{"compound": "Li5SiSb4", "space_group": "P4/m", "method": "DFT (r2SCAN)", "enthalpy of formation [eV per atom]": -0.36}
{"compound": "Sn5Sb6", "space_group": "R-3m", "method": "DFT (r2SCAN)", "enthalpy of formation [eV per atom]": 0.05}
{"compound": "HfBi", "space_group": "Pnma", "method": "DFT (r2SCAN)", "enthalpy of formation [eV per atom]": -0.18}
{"compound": "rhombohedral tin monotelluride", "lab value": "SnTe (Fm-3m): formation enthalpy -60.7 kJ/mol (298 K)", "method": "DFT (r2SCAN)", "enthalpy of formation [eV per atom]": -0.27}
{"compound": "Zr3B4P", "space_group": "P-6m2", "method": "DFT (r2SCAN)", "enthalpy of formation [eV per atom]": -1.07}
{"compound": "AcTa2O6", "space_group": "P4/mmm", "method": "DFT (r2SCAN)", "enthalpy of formation [eV per atom]": -3.29}
{"compound": "Y3MgAs3Te", "space_group": "I-43m", "method": "DFT (r2SCAN)", "enthalpy of formation [eV per atom]": -1.57}
{"compound": "TlCuO", "space_group": "I4_1/acd", "method": "r2SCAN+U", "enthalpy of formation [eV per atom]": -0.61}
{"compound": "CuTaVO6", "space_group": "P2_1/c", "method": "DFT (r2SCAN)", "enthalpy of formation [eV per atom]": -2.33}
{"compound": "Ti3GeC2 MAX phase", "method": "DFT (r2SCAN)", "enthalpy of formation [eV per atom]": -0.95}
{"compound": "LaBeSbO5", "space_group": "C2/c", "method": "DFT (r2SCAN)", "enthalpy of formation [eV per atom]": -2.63}
{"compound": "BaBeSi", "space_group": "P4/nmm", "method": "rev-vdW-DF2", "enthalpy of formation [eV per atom]": -0.22}
{"compound": "Nb2BC", "space_group": "Cmcm", "method": "DFT (r2SCAN)", "enthalpy of formation [eV per atom]": -0.73}
{"compound": "Fe8OsBe6Si9", "space_group": "Cmmm", "method": "DFT (r2SCAN)", "enthalpy of formation [eV per atom]": -0.24}
{"compound": "GaZr6N4", "space_group": "Cmcm", "method": "DFT (r2SCAN)", "enthalpy of formation [eV per atom]": -1.56}
{"compound": "Al2TiO5", "space_group": "Cm", "lab value": "Al2TiO5 (Cmcm): formation enthalpy -2625.5 kJ/mol (298 K)", "method": "hybrid DFT (HSE06)", "enthalpy of formation [eV per atom]": -3.07}